Relaxed structures from a DFT study of Mo on Si's site at the Si core of the basal 30° Shockley partial in SiC (P63mc)

They can include metastable forms and reference structures, such as a clean host or a free molecule. Learned potentials proposed many of the starting structures, and made any amorphous part.

The defect in the dipole's cell (C448MoSi447, net moment 2 μB), relaxed in r2SCAN:
896
Lattice="19.1785 -20.1684 -0.681 18.2296 20.1684 0.7312 0 0 12.3107" pbc="T T T"
Si 11.869 0.265 0.046
Si 20.807 -2.2 0.126
C 15.393 -0.33 0.086
C 17.273 -17.956 0.196
Si 20.837 -17.332 0.198
C 20.891 -5.354 0.236
Si 19.1 -4.729 0.225
C 19.044 -2.834 0.154
C 24.385 -2.808 0.155
Si 15.488 -2.219 0.191
Si 26.146 -2.148 0.157
C 15.554 -15.433 0.29
C 20.888 -15.442 0.251
Si 19.115 -14.808 0.262
C 19.141 -12.913 0.292
C 24.502 -12.927 0.313
Si 15.585 -12.287 0.327
Si 20.925 -12.29 0.291
C 15.592 -10.403 0.326
C 20.931 -10.399 0.3
Si 17.368 -9.772 0.301
Si 22.712 -9.764 0.32
C 17.36 -7.879 0.282
C 22.702 -7.863 0.311
Si 15.581 -7.261 0.298
Si 20.915 -7.245 0.279
C 15.56 -5.375 0.27
C 26.26 -5.323 0.331
Si 13.78 -4.756 0.311
Si 24.455 -4.703 0.261
C 13.74 -2.862 0.275
Si 10.25 -2.318 0.337
C 13.806 -12.902 0.367
C 10.257 -10.391 0.428
C 26.287 -10.403 0.38
Si 12.036 -9.774 0.377
Si 28.07 -9.767 0.449
C 12.033 -7.892 0.356
Si 10.253 -7.286 0.418
Si 26.275 -7.224 0.378
C 10.249 -5.414 0.422
C 28.064 -7.852 0.474
Si 8.479 -4.785 0.496
Si 29.91 -4.728 0.508
C 8.487 -2.906 0.536
C 29.998 -2.857 0.488
C 31.685 -5.364 0.596
Si 8.668 0.248 0.592
C 3.223 -2.845 0.668
Si 5.001 -2.221 0.652
Si 31.779 -2.186 0.685
C 5.076 -0.327 0.75
C 31.887 -0.296 0.845
Si 3.328 0.313 0.779
Si 35.427 0.322 0.843
Si 30.147 0.344 0.936
C 3.427 2.203 0.875
Si 7.051 2.788 0.938
C 8.848 2.115 0.989
C 30.208 2.249 1.031
Si 33.743 2.847 0.967
C 7.091 4.685 0.996
Si 5.304 5.338 0.964
Si 7.112 7.86 1.038
Si 28.482 2.968 1.149
Si 10.698 5.297 1.121
Si 32.019 5.377 1.074
C 10.69 7.212 1.123
C 28.491 4.826 1.167
Si 26.711 5.419 1.243
C 26.709 7.297 1.233
Si 12.473 7.854 1.205
Si 28.488 7.904 1.174
C 12.465 9.755 1.215
Si 24.927 10.398 1.229
C 24.93 12.28 1.224
Si 12.479 12.916 1.247
C 24.997 2.252 1.317
C 12.498 4.684 1.258
C 23.182 4.752 1.322
Si 16.078 5.35 1.327
Si 21.404 5.372 1.342
C 16.053 7.246 1.283
C 21.384 7.264 1.309
Si 17.829 7.876 1.304
Si 23.154 7.896 1.285
C 17.819 9.765 1.293
C 23.15 9.776 1.266
Si 14.251 10.387 1.261
Si 19.598 10.398 1.293
C 14.258 12.286 1.282
C 19.606 12.292 1.3
Si 17.83 12.914 1.309
Si 23.16 12.908 1.271
C 17.857 14.804 1.341
C 23.176 14.791 1.302
Si 16.086 15.438 1.341
Si 21.413 15.431 1.338
Si 25.069 0.352 1.435
C 14.34 2.19 1.421
C 19.705 2.216 1.427
Si 12.524 2.786 1.353
Si 17.917 2.837 1.426
Si 23.222 2.864 1.371
C 17.865 4.726 1.358
C 16.141 17.334 1.404
Si 17.929 17.964 1.42
C 23.337 -0.299 1.522
Si 19.804 0.32 1.532
C 18.008 19.86 1.499
C 18.056 -0.321 1.572
Si 14.451 0.299 1.599
C 19.934 -17.959 1.723
Si 18.17 -17.328 1.743
C 16.39 -2.846 1.73
C 21.715 -2.824 1.689
C 27.007 -2.79 1.75
Si 18.145 -2.21 1.683
Si 23.482 -2.184 1.677
C 12.662 -0.351 1.693
C 18.217 -15.438 1.796
Si 16.448 -14.804 1.828
Si 21.793 -14.815 1.798
C 21.819 -12.916 1.828
Si 18.252 -12.289 1.835
Si 23.606 -12.295 1.849
C 18.259 -10.401 1.839
Si 20.037 -9.768 1.836
C 14.694 -7.88 1.846
C 20.028 -7.872 1.82
Si 18.245 -7.253 1.814
C 18.222 -5.365 1.777
C 23.573 -5.337 1.81
Si 16.438 -4.739 1.79
Si 21.773 -4.719 1.769
Si 12.827 -2.234 1.807
C 16.472 -12.912 1.857
Si 12.924 -12.274 1.916
C 12.927 -10.397 1.908
C 23.608 -10.398 1.866
Si 14.702 -9.771 1.867
Si 25.391 -9.762 1.91
C 25.383 -7.852 1.913
Si 12.912 -7.266 1.883
Si 23.592 -7.233 1.854
C 12.893 -5.379 1.866
Si 11.113 -4.758 1.944
Si 27.133 -4.678 1.882
Si 9.364 -9.775 1.976
C 9.362 -7.899 1.962
Si 7.59 -7.277 2.023
Si 28.962 -7.211 2.032
C 7.599 -5.401 2.046
C 28.968 -5.273 2.045
C 11.066 -2.832 1.951
Si 5.84 -4.75 2.106
Si 7.666 -2.259 2.118
Mo 28.983 -2.25 2.136
Si 32.587 -4.722 2.162
C 5.878 -2.856 2.165
C 32.641 -2.823 2.234
Si 2.352 -2.208 2.218
C 7.828 -0.367 2.196
Si 34.442 -2.2 2.27
C 2.423 -0.313 2.296
Si 0.671 0.319 2.32
Si 6.027 0.287 2.278
C 34.529 -0.304 2.372
Si 32.771 0.334 2.413
Si 27.646 0.545 2.363
C 6.127 2.175 2.445
Si 4.346 2.82 2.431
C 29.31 -0.221 2.514
C 32.85 2.223 2.502
C 4.395 4.713 2.488
Si 9.781 2.728 2.619
Si 31.096 2.866 2.575
C 9.792 4.646 2.625
C 31.128 4.754 2.619
Si 8.001 5.31 2.559
C 8.008 7.222 2.583
C 27.617 2.372 2.712
Si 29.371 5.419 2.698
C 29.377 7.296 2.706
Si 9.793 7.85 2.651
C 9.787 9.757 2.677
Si 11.568 10.395 2.744
Si 25.851 2.918 2.827
C 25.827 4.792 2.8
Si 13.396 5.33 2.799
Si 24.054 5.397 2.845
C 13.376 7.232 2.759
C 18.722 7.255 2.85
C 24.043 7.282 2.821
Si 15.155 7.865 2.81
Si 20.494 7.884 2.846
Si 25.818 7.903 2.778
C 15.145 9.758 2.807
C 20.487 9.77 2.83
C 25.816 9.777 2.76
Si 16.927 10.394 2.829
Si 22.263 10.402 2.81
C 11.567 12.307 2.771
C 16.935 12.291 2.843
C 22.269 12.29 2.812
Si 15.156 12.915 2.831
Si 20.498 12.914 2.84
C 11.607 2.136 2.895
C 22.355 2.229 2.93
Si 15.239 2.824 2.949
C 15.191 4.714 2.867
C 20.527 4.736 2.893
Si 18.746 5.361 2.889
C 15.183 14.808 2.864
C 20.52 14.801 2.872
Si 18.753 15.436 2.89
C 18.801 17.33 2.949
C 26.046 -0.247 2.987
Si 22.442 0.335 3.044
C 17.037 2.206 2.974
Si 20.576 2.847 2.951
C 15.402 -0.334 3.13
C 20.695 -0.311 3.09
Si 17.148 0.311 3.087
C 19.043 -2.834 3.236
Si 20.805 -2.199 3.21
C 17.274 -17.955 3.274
Si 20.838 -17.333 3.274
C 20.889 -15.442 3.328
Si 19.115 -14.809 3.339
C 15.561 -5.376 3.344
C 20.89 -5.354 3.316
Si 19.099 -4.729 3.305
C 13.741 -2.867 3.332
C 24.41 -2.791 3.263
Si 15.489 -2.222 3.256
Si 26.187 -2.119 3.259
Si 11.791 0.255 3.294
C 15.555 -15.432 3.367
C 13.807 -12.901 3.444
C 19.141 -12.913 3.369
C 24.5 -12.923 3.39
Si 15.586 -12.287 3.403
Si 20.925 -12.29 3.368
C 15.592 -10.403 3.4
C 20.931 -10.399 3.378
Si 17.368 -9.772 3.378
Si 22.712 -9.765 3.398
C 12.033 -7.892 3.434
C 17.36 -7.879 3.358
C 22.702 -7.864 3.39
Si 15.581 -7.261 3.375
Si 20.914 -7.245 3.358
C 26.267 -5.311 3.43
Si 13.781 -4.758 3.383
Si 24.464 -4.693 3.35
C 10.257 -10.389 3.507
C 26.287 -10.403 3.459
Si 12.037 -9.774 3.453
Si 28.07 -9.765 3.524
C 28.065 -7.849 3.55
Si 10.253 -7.287 3.486
Si 26.277 -7.217 3.465
C 10.248 -5.416 3.492
Si 8.477 -4.791 3.585
Si 29.914 -4.69 3.649
C 8.475 -2.917 3.647
Si 10.229 -2.316 3.597
C 31.683 -5.353 3.677
C 3.224 -2.844 3.739
Si 5.002 -2.221 3.721
C 30.029 -2.813 3.82
Si 31.793 -2.172 3.807
C 5.085 -0.327 3.793
Si 3.332 0.312 3.836
Si 8.594 0.263 3.841
Si 35.43 0.323 3.922
C 3.43 2.202 3.95
C 31.885 -0.281 3.955
Si 30.129 0.38 4.044
Si 7.037 2.803 4.023
Si 33.744 2.849 4.046
Si 5.3 5.343 4.043
C 8.813 2.139 4.085
C 30.217 2.261 4.13
C 7.083 4.696 4.075
Si 7.111 7.861 4.116
C 10.218 -0.507 4.159
Si 28.478 2.93 4.235
C 28.487 4.805 4.249
Si 10.7 5.298 4.196
Si 32.02 5.378 4.152
C 10.691 7.213 4.198
C 12.503 4.689 4.329
Si 26.713 5.415 4.321
C 26.71 7.295 4.311
Si 12.473 7.854 4.282
Si 28.487 7.907 4.253
C 12.465 9.756 4.292
C 23.15 9.776 4.344
Si 14.25 10.389 4.339
Si 24.927 10.399 4.306
C 24.93 12.281 4.3
Si 12.476 12.923 4.326
Si 23.16 12.908 4.346
C 24.997 2.261 4.392
Si 12.537 2.797 4.425
Si 23.223 2.865 4.447
C 17.864 4.725 4.436
C 23.182 4.753 4.4
Si 16.076 5.348 4.405
Si 21.405 5.373 4.419
C 16.052 7.245 4.361
C 21.384 7.265 4.387
Si 17.828 7.875 4.382
Si 23.154 7.896 4.362
C 17.819 9.765 4.37
Si 19.598 10.398 4.371
C 14.256 12.29 4.36
C 19.606 12.292 4.378
Si 17.83 12.915 4.387
C 17.857 14.804 4.419
C 23.176 14.792 4.375
Si 16.087 15.439 4.419
Si 21.413 15.431 4.414
Si 25.109 0.37 4.497
C 14.357 2.192 4.493
C 19.702 2.215 4.506
Si 17.914 2.835 4.504
C 16.141 17.334 4.483
Si 17.93 17.964 4.498
C 23.358 -0.288 4.586
Si 19.794 0.32 4.612
C 18.009 19.86 4.579
C 12.847 -0.366 4.75
C 18.038 -0.32 4.653
Si 14.536 0.298 4.661
C 19.937 -17.96 4.801
Si 18.171 -17.329 4.821
Si 21.776 -4.717 4.848
C 16.378 -2.842 4.809
C 21.719 -2.82 4.769
Si 18.138 -2.209 4.762
Si 23.487 -2.173 4.761
C 18.218 -15.439 4.874
Si 16.448 -14.804 4.906
Si 21.79 -14.811 4.877
C 16.471 -12.911 4.935
C 21.817 -12.914 4.906
Si 18.252 -12.289 4.913
Si 23.605 -12.295 4.928
C 18.258 -10.401 4.917
C 23.608 -10.398 4.944
Si 14.707 -9.776 4.945
Si 20.037 -9.769 4.914
C 14.704 -7.893 4.923
C 20.026 -7.872 4.898
Si 18.243 -7.253 4.892
Si 23.593 -7.233 4.932
C 12.926 -5.419 4.944
C 18.218 -5.364 4.855
C 23.574 -5.337 4.888
Si 16.433 -4.737 4.869
C 27.208 -2.727 4.868
Si 12.872 -2.261 4.88
Si 12.925 -12.273 4.994
C 12.928 -10.396 4.985
Si 25.392 -9.762 4.988
C 9.365 -7.891 5.041
C 25.383 -7.851 4.993
Si 12.929 -7.286 4.961
Si 11.153 -4.838 5.018
Si 27.19 -4.658 4.967
C 11.166 -3.008 5.02
Si 9.366 -9.771 5.054
Si 7.589 -7.278 5.102
Si 28.964 -7.225 5.11
C 7.591 -5.406 5.126
C 28.973 -5.323 5.13
Si 5.83 -4.756 5.184
Si 32.594 -4.72 5.242
C 5.845 -2.87 5.244
Si 7.603 -2.251 5.199
C 32.671 -2.826 5.327
Si 2.359 -2.209 5.296
Si 29.046 -2.131 5.257
C 7.616 -0.357 5.296
Si 34.455 -2.198 5.357
C 2.442 -0.313 5.372
Si 0.68 0.318 5.397
Si 5.931 0.303 5.369
C 29.175 -0.251 5.543
C 34.541 -0.303 5.451
Si 32.79 0.338 5.488
C 6.103 2.189 5.525
Si 4.335 2.832 5.511
C 32.856 2.227 5.585
C 4.389 4.721 5.566
Si 8.003 5.31 5.635
Si 9.8 2.741 5.687
Si 31.105 2.876 5.656
C 9.797 4.653 5.701
C 31.131 4.76 5.7
C 8.008 7.222 5.661
Si 9.793 7.85 5.728
C 27.593 2.375 5.785
Si 29.373 5.423 5.768
C 13.374 7.23 5.838
C 29.378 7.298 5.78
C 9.787 9.757 5.754
C 25.817 9.779 5.837
Si 11.57 10.394 5.822
C 11.57 12.301 5.849
C 10.245 -0.515 5.9
Si 25.838 2.929 5.901
C 15.189 4.713 5.947
C 25.822 4.798 5.879
Si 13.393 5.327 5.879
Si 24.052 5.4 5.923
C 18.722 7.255 5.927
C 24.042 7.284 5.899
Si 15.154 7.865 5.888
Si 20.495 7.884 5.924
Si 25.818 7.904 5.855
C 15.144 9.758 5.884
C 20.487 9.77 5.908
Si 16.927 10.393 5.907
Si 22.264 10.402 5.888
C 16.935 12.29 5.921
C 22.27 12.291 5.889
Si 15.156 12.915 5.909
Si 20.498 12.915 5.918
C 15.186 14.806 5.943
C 20.522 14.802 5.949
C 25.95 -0.284 6.042
C 11.638 2.155 5.955
C 22.358 2.23 6.007
Si 15.235 2.823 6.029
Si 20.577 2.847 6.029
C 20.528 4.736 5.97
Si 18.746 5.361 5.967
Si 18.755 15.436 5.968
C 18.804 17.331 6.027
Si 22.453 0.337 6.112
Si 27.593 0.557 6.149
C 17.034 2.207 6.056
C 15.393 -0.329 6.241
C 20.703 -0.311 6.163
Si 11.868 0.265 6.201
Si 17.143 0.312 6.184
C 19.044 -2.834 6.312
C 24.429 -2.8 6.329
Si 15.488 -2.218 6.347
Si 20.808 -2.199 6.285
Si 26.209 -2.136 6.333
C 17.275 -17.955 6.354
Si 20.838 -17.332 6.353
C 15.555 -15.431 6.447
C 20.889 -15.442 6.406
Si 19.115 -14.808 6.418
C 19.141 -12.913 6.447
Si 20.925 -12.29 6.446
C 17.36 -7.879 6.437
Si 20.914 -7.245 6.435
C 15.559 -5.375 6.425
C 20.89 -5.355 6.393
Si 19.099 -4.729 6.381
Si 24.469 -4.697 6.424
C 13.739 -2.862 6.43
C 13.807 -12.9 6.524
C 24.502 -12.927 6.468
Si 15.586 -12.287 6.483
C 15.592 -10.403 6.481
C 20.931 -10.399 6.456
C 26.287 -10.405 6.536
Si 12.036 -9.774 6.532
Si 17.368 -9.772 6.457
Si 22.712 -9.764 6.475
C 12.033 -7.892 6.512
C 22.702 -7.863 6.467
Si 15.58 -7.261 6.453
Si 26.282 -7.212 6.54
C 26.279 -5.298 6.501
Si 13.78 -4.756 6.466
Si 10.25 -2.318 6.492
C 10.257 -10.391 6.584
Si 28.07 -9.769 6.603
C 28.064 -7.857 6.628
Si 10.253 -7.286 6.573
C 10.249 -5.414 6.577
Si 8.479 -4.785 6.651
Si 29.897 -4.695 6.701
C 8.487 -2.906 6.691
Si 8.668 0.248 6.747
C 31.676 -5.348 6.753
C 3.224 -2.845 6.823
C 29.949 -2.8 6.784
Si 5.001 -2.221 6.807
Si 31.766 -2.188 6.857
C 5.076 -0.327 6.905
Si 3.328 0.313 6.935
C 31.888 -0.293 7.005
Si 35.43 0.323 7.002
C 3.428 2.203 7.03
Si 30.151 0.351 7.085
C 8.848 2.115 7.144
Si 7.051 2.788 7.093
Si 33.745 2.849 7.126
Si 5.304 5.338 7.12
C 30.207 2.248 7.193
C 7.091 4.685 7.151
Si 32.02 5.379 7.232
Si 7.112 7.859 7.194
Si 28.482 2.973 7.305
C 28.492 4.828 7.323
Si 10.698 5.297 7.276
C 10.69 7.212 7.277
Si 28.488 7.905 7.33
C 12.498 4.684 7.413
Si 26.711 5.42 7.398
C 16.053 7.246 7.438
C 26.709 7.298 7.389
Si 12.473 7.853 7.36
Si 23.155 7.896 7.44
C 12.465 9.754 7.37
C 17.819 9.765 7.448
C 23.15 9.776 7.422
Si 14.249 10.39 7.416
Si 19.598 10.398 7.448
Si 24.927 10.399 7.384
C 14.254 12.292 7.437
C 24.93 12.28 7.379
Si 12.474 12.925 7.403
Si 23.16 12.908 7.426
C 24.998 2.252 7.471
Si 12.524 2.786 7.508
Si 23.223 2.865 7.526
C 17.865 4.726 7.513
C 23.182 4.753 7.478
Si 16.077 5.35 7.482
Si 21.404 5.372 7.498
C 21.384 7.264 7.465
Si 17.829 7.876 7.459
C 19.606 12.292 7.456
Si 17.831 12.914 7.465
C 17.858 14.804 7.497
C 23.176 14.791 7.457
Si 16.088 15.439 7.498
Si 21.413 15.431 7.494
Si 25.072 0.351 7.589
C 14.34 2.19 7.577
C 19.704 2.216 7.582
Si 17.917 2.837 7.581
C 16.148 17.334 7.566
Si 17.933 17.964 7.579
C 18.055 -0.321 7.727
C 23.34 -0.298 7.677
Si 19.802 0.321 7.687
C 18.011 19.86 7.657
C 21.724 -2.823 7.843
Si 18.143 -2.21 7.838
Si 23.496 -2.182 7.834
C 12.662 -0.351 7.849
Si 14.451 0.299 7.754
C 19.935 -17.958 7.879
Si 18.171 -17.327 7.9
C 18.22 -5.365 7.932
Si 16.437 -4.739 7.946
Si 21.776 -4.719 7.923
C 16.388 -2.846 7.885
C 18.218 -15.438 7.952
Si 16.449 -14.803 7.984
Si 21.793 -14.815 7.954
C 16.472 -12.911 8.013
C 21.819 -12.916 7.983
Si 18.252 -12.289 7.991
Si 23.606 -12.295 8.004
C 18.259 -10.402 7.994
C 23.608 -10.398 8.02
Si 14.702 -9.771 8.023
Si 20.037 -9.769 7.991
C 14.693 -7.88 8.001
C 20.027 -7.873 7.975
Si 12.912 -7.266 8.038
Si 18.245 -7.253 7.969
Si 23.593 -7.232 8.009
C 12.893 -5.379 8.022
C 23.576 -5.337 7.964
Si 27.188 -4.655 8.048
C 27.205 -2.721 7.955
Si 12.827 -2.234 7.962
Si 12.924 -12.274 8.072
C 12.927 -10.397 8.063
Si 9.365 -9.775 8.132
Si 25.392 -9.762 8.064
C 9.363 -7.899 8.118
C 25.384 -7.85 8.067
Si 11.113 -4.758 8.099
C 11.066 -2.832 8.106
Si 7.59 -7.277 8.178
Si 28.964 -7.226 8.185
C 7.599 -5.401 8.201
C 28.973 -5.321 8.201
Si 5.84 -4.75 8.261
Si 32.586 -4.721 8.317
C 5.878 -2.856 8.32
Si 7.666 -2.259 8.273
Si 29.052 -2.155 8.302
C 32.642 -2.824 8.392
Si 2.354 -2.208 8.374
Si 34.441 -2.2 8.429
C 7.828 -0.367 8.351
Si 6.027 0.287 8.434
C 2.425 -0.313 8.452
C 34.528 -0.305 8.528
Si 0.673 0.32 8.476
Si 27.633 0.551 8.509
C 29.273 -0.29 8.624
Si 32.769 0.331 8.568
C 6.127 2.175 8.601
Si 4.346 2.82 8.586
C 4.395 4.713 8.643
C 32.85 2.221 8.66
Si 31.096 2.864 8.732
Si 8.001 5.309 8.714
C 8.008 7.221 8.738
Si 9.781 2.727 8.774
C 9.792 4.646 8.78
C 31.128 4.752 8.776
Si 9.793 7.849 8.806
C 9.787 9.754 8.832
C 27.62 2.369 8.867
Si 29.371 5.418 8.855
C 13.376 7.231 8.914
C 29.377 7.296 8.862
Si 25.818 7.903 8.934
C 25.816 9.777 8.915
Si 11.569 10.392 8.899
C 11.569 12.301 8.926
Si 25.851 2.918 8.982
C 15.191 4.714 9.022
C 20.527 4.736 9.048
C 25.828 4.791 8.955
Si 13.396 5.33 8.954
Si 18.746 5.361 9.045
Si 24.055 5.397 9.001
C 18.722 7.255 9.005
C 24.044 7.281 8.977
Si 15.155 7.866 8.965
Si 20.494 7.884 9.001
C 15.145 9.759 8.961
C 20.487 9.77 8.985
Si 16.927 10.394 8.984
Si 22.263 10.402 8.966
C 16.934 12.291 8.998
C 22.27 12.29 8.967
Si 15.155 12.915 8.987
Si 20.498 12.914 8.995
C 15.182 14.808 9.02
C 20.521 14.801 9.027
Si 18.755 15.435 9.045
C 26.049 -0.249 9.142
C 11.607 2.136 9.051
C 17.037 2.206 9.129
C 22.355 2.23 9.084
Si 15.239 2.824 9.104
Si 20.576 2.848 9.106
C 18.805 17.329 9.105
C 20.694 -0.311 9.243
Si 17.147 0.311 9.242
Si 22.442 0.335 9.197
C 15.402 -0.334 9.285
C 17.274 -17.955 9.429
Si 20.839 -17.333 9.429
C 19.041 -2.834 9.389
C 24.438 -2.79 9.404
Si 15.488 -2.222 9.412
Si 20.804 -2.2 9.359
Si 26.226 -2.121 9.418
Si 11.791 0.255 9.45
C 15.555 -15.432 9.523
C 20.89 -15.442 9.483
Si 19.115 -14.809 9.495
C 19.141 -12.913 9.525
C 24.499 -12.925 9.545
Si 20.925 -12.291 9.524
C 20.93 -10.4 9.533
Si 17.368 -9.772 9.534
C 17.36 -7.879 9.514
C 22.701 -7.866 9.543
Si 15.581 -7.261 9.53
Si 20.914 -7.246 9.512
C 15.56 -5.376 9.5
C 20.889 -5.356 9.468
Si 13.781 -4.758 9.539
Si 19.098 -4.729 9.458
Si 24.472 -4.693 9.499
C 13.74 -2.867 9.487
C 13.808 -12.902 9.6
Si 15.586 -12.287 9.559
C 15.592 -10.403 9.556
C 26.286 -10.407 9.612
Si 12.036 -9.774 9.608
Si 22.711 -9.766 9.552
C 12.033 -7.892 9.589
Si 10.253 -7.287 9.641
Si 26.28 -7.216 9.615
C 10.248 -5.416 9.647
C 26.276 -5.304 9.576
C 10.257 -10.39 9.662
Si 28.069 -9.772 9.679
C 28.063 -7.861 9.703
Si 8.477 -4.791 9.74
C 31.674 -5.35 9.83
Si 29.892 -4.703 9.773
C 8.475 -2.917 9.802
C 29.936 -2.806 9.835
Si 10.229 -2.316 9.753
C 3.225 -2.844 9.895
Si 5.003 -2.221 9.877
Si 31.753 -2.188 9.935
C 5.086 -0.327 9.949
Si 3.333 0.312 9.992
Si 8.595 0.263 9.997
C 31.863 -0.293 10.098
Si 35.429 0.323 10.077
C 3.43 2.202 10.105
Si 30.105 0.353 10.174
C 8.813 2.139 10.241
Si 7.037 2.803 10.179
Si 33.744 2.848 10.201
C 7.083 4.695 10.23
Si 5.3 5.342 10.198
C 10.218 -0.507 10.314
C 30.207 2.241 10.274
Si 32.021 5.377 10.307
Si 7.111 7.858 10.271
Si 28.474 2.924 10.393
C 28.487 4.801 10.405
Si 10.7 5.297 10.351
C 10.691 7.212 10.354
Si 12.473 7.852 10.437
Si 28.487 7.906 10.408
C 12.465 9.753 10.447
C 24.997 2.261 10.545
C 12.503 4.689 10.484
Si 26.713 5.414 10.476
C 16.052 7.245 10.516
C 21.384 7.264 10.542
C 26.71 7.294 10.466
Si 17.828 7.875 10.537
Si 23.155 7.896 10.518
C 17.819 9.764 10.525
C 23.151 9.776 10.499
Si 14.25 10.389 10.494
Si 19.598 10.398 10.526
Si 24.927 10.399 10.461
C 14.254 12.291 10.515
C 19.606 12.291 10.534
C 24.93 12.281 10.456
Si 12.473 12.922 10.48
Si 17.831 12.914 10.542
Si 23.16 12.908 10.501
C 23.177 14.792 10.53
Si 25.107 0.37 10.649
C 14.357 2.192 10.649
Si 12.537 2.797 10.58
Si 23.223 2.865 10.601
C 17.864 4.725 10.591
C 23.182 4.753 10.555
Si 16.076 5.348 10.56
Si 21.405 5.373 10.575
C 17.858 14.804 10.574
Si 16.088 15.438 10.574
Si 21.413 15.431 10.569
C 16.145 17.333 10.636
C 23.356 -0.29 10.736
C 19.702 2.215 10.661
Si 17.914 2.835 10.659
Si 17.932 17.964 10.653
C 18.009 19.86 10.734
C 18.038 -0.32 10.808
Si 14.536 0.298 10.816
Si 19.794 0.32 10.766
C 21.715 -2.822 10.912
Si 18.138 -2.209 10.915
Si 23.481 -2.177 10.898
C 12.847 -0.366 10.905
C 19.937 -17.96 10.956
Si 18.171 -17.329 10.977
C 18.218 -15.439 11.03
Si 21.79 -14.812 11.032
Si 18.243 -7.253 11.047
C 18.218 -5.364 11.01
C 23.571 -5.341 11.034
Si 16.433 -4.737 11.024
Si 21.774 -4.719 10.997
C 16.378 -2.842 10.964
C 27.182 -2.736 11.033
Si 12.872 -2.261 11.036
Si 16.448 -14.804 11.061
C 16.471 -12.911 11.09
C 21.817 -12.915 11.061
Si 12.925 -12.274 11.149
Si 18.252 -12.289 11.069
Si 23.605 -12.296 11.083
C 12.928 -10.396 11.141
C 18.258 -10.401 11.072
C 23.607 -10.399 11.099
Si 14.707 -9.777 11.1
Si 20.037 -9.769 11.069
Si 25.391 -9.765 11.14
C 14.704 -7.893 11.079
C 20.026 -7.873 11.053
C 25.382 -7.857 11.141
Si 12.929 -7.286 11.116
Si 23.592 -7.236 11.083
C 12.927 -5.419 11.099
Si 27.18 -4.666 11.123
Si 9.366 -9.771 11.21
C 9.365 -7.891 11.196
Si 11.153 -4.838 11.173
C 11.167 -3.008 11.175
Si 7.589 -7.278 11.257
Si 28.961 -7.234 11.258
C 7.591 -5.406 11.281
C 28.966 -5.336 11.269
Si 5.83 -4.756 11.34
Si 29.012 -2.146 11.346
Si 32.591 -4.725 11.392
C 5.846 -2.87 11.4
Si 7.603 -2.251 11.355
C 32.658 -2.83 11.456
Si 2.36 -2.209 11.451
Si 34.448 -2.2 11.499
C 7.616 -0.357 11.452
C 2.442 -0.313 11.527
Si 5.931 0.303 11.525
C 34.533 -0.305 11.601
Si 0.68 0.318 11.552
Si 32.779 0.333 11.634
C 29.164 -0.269 11.686
C 6.103 2.189 11.681
C 32.852 2.222 11.735
Si 4.335 2.832 11.667
C 4.389 4.721 11.721
Si 9.8 2.74 11.842
Si 31.1 2.866 11.803
Si 8.003 5.31 11.791
C 8.008 7.222 11.816
C 27.591 2.363 11.942
C 9.797 4.653 11.857
C 31.129 4.754 11.851
Si 29.373 5.42 11.923
C 29.378 7.297 11.935
Si 9.793 7.849 11.884
C 9.786 9.756 11.91
C 25.823 4.795 12.034
Si 13.393 5.326 12.035
C 13.374 7.23 11.994
Si 15.154 7.865 12.043
Si 25.818 7.903 12.011
C 15.145 9.757 12.039
C 25.817 9.778 11.992
Si 11.57 10.391 11.976
Si 22.264 10.402 12.043
C 11.569 12.298 12.003
C 22.27 12.291 12.045
C 10.245 -0.515 12.055
C 11.638 2.155 12.11
Si 25.838 2.925 12.057
C 15.189 4.713 12.103
C 20.528 4.735 12.125
Si 18.746 5.36 12.122
Si 24.052 5.399 12.078
C 18.722 7.255 12.082
C 24.043 7.283 12.054
Si 20.495 7.884 12.079
C 20.487 9.77 12.063
Si 16.927 10.393 12.062
C 16.935 12.289 12.076
Si 15.156 12.913 12.064
Si 20.498 12.915 12.073
C 15.185 14.805 12.096
C 20.522 14.802 12.104
Si 18.755 15.436 12.123
C 25.939 -0.286 12.198
C 17.034 2.206 12.211
C 22.359 2.229 12.161
Si 15.235 2.823 12.185
Si 20.578 2.847 12.184
C 18.804 17.331 12.182
C 20.703 -0.312 12.317
Si 17.143 0.312 12.34
Si 22.453 0.334 12.265
Si 27.59 0.542 12.312
